{"compound": "Mo2NbCN2", "space_group": "I4mm", "method": "GGA-PBEsol", "ρλ along the c-axis [10⁻¹⁶ Ω m²]": 41.88}